At the PBEsol level, the (010) surface of AgCuAl [Imm2] (7.9 Å film) shows a work function of 4.14 eV.
At the PET-OMat-S+D3(BJ) (machine-learned potential) level, naquite (iron monosilicide) shows a volume of 10.6 Å³/atom.
At the r2SCAN level, the (11-20) surface of 2H-AgCoO2 [P63/mmc] (5.8 Å film) shows an ionization energy of 4.83 eV.
According to rVV10, an isolated sheet of MoPtS3Se [Pm, monoclinic] (3 ML) has a cleavage energy of 0.45 J/m2.
At the LDA level, trigonal BaSi2 [P-3m1] shows a density of states within about 0.2 eV of the Fermi level of 0.327 states/eV per atom.
At the HSE06@PBE level, Cd2SSe(11-20) [P3m1, trigonal] (6.4-Å-thick slab) shows a calculated band gap of 2.63 eV.
At the WC level, thallium(11-20) [P63/mmc, hexagonal] (8.6-Å-thick slab) (remark: doubtful) shows a density of states within about 0.2 eV of the Fermi level of 0.435 states/eV per atom.
At the PBEsol level, LiNOSi(100) [Pca21, orthorhombic] (7.8-Å-thick slab) shows an electron affinity of 2.50 eV.